Compound  Space group  System  Method  Remark  Result
β-Si3N4  P63/m, No. 176  pair made of substitutional phosphorus on the silicon site and substitutional carbon on the nitrogen site, N site (3 × Si, 1.73–1.74 Å), q = 0  r2SCAN  -  QTAIM charge of a single N atom 3.1 Å away from the defect centre -2.31 e; QTAIM charge of a single Si atom 3.2 Å away from the defect centre 3.08 e; QTAIM charge of a single N atom 3.3 Å away from the defect centre -2.31 e; QTAIM charge of a single Si atom 3.5 Å away from the defect centre 3.08 e; QTAIM charge of a single N atom 3.6 Å away from the defect centre -2.31 e; QTAIM charge of a single Si atom 3.6 Å away from the defect centre 3.08 e
amorphous SiO2 with 4.1 OH per nm²  -  N atom (in C4H12NSi; bonded to 2 C and Si; accepting an H bond from O) of the adsorbed product of the step O-H* + SiH2(NEt2)2 → O-SiH2(NEt2)* + HNEt2, coverage 0.69 per nm²  r²SCAN on r²SCAN+rVV10 geometries  one small patch, and a learned potential made the glass; the surface is metastable, as it has a lower form; the product may have lower forms  ground-state Bader charge of N -1.52 e; Bader charge of N with the core hole (hole charge included) -1.32 e; increase in the adsorbate's Bader electron population with the core hole (an overestimate of the charge transfer) 0.14
wurtzite AlN  -  substitutional yttrium on the aluminum site, charge 0, atom: N with 3 Al at 1.85 to 1.86 Å and 1 Y at 2.16 Å, 2.2 Å from the defect  r2SCAN  -  ground-state Bader charge of N -2.27 e; Δq_Bader(N) relative to the pristine bulk 0.13 e
wurtzite GaN  P63mc, No. 186  pair made of interstitial fluorine and substitutional aluminum on the gallium site, in the q = +1 charge state  r2SCAN  -  QTAIM charge of a single N atom 1.9 Å away from the defect centre -1.78 e; QTAIM charge of a single N atom 2.1 Å away from the defect centre -1.82 e; QTAIM charge of a single N atom 2.2 Å away from the defect centre -1.83 e; QTAIM charge of a single N atom 2.4 Å away from the defect centre -0.80 e; QTAIM charge of a single Ga atom 3.0 Å away from the defect centre 1.63 e; QTAIM charge of a single Ga atom 3.2 Å away from the defect centre 1.64 e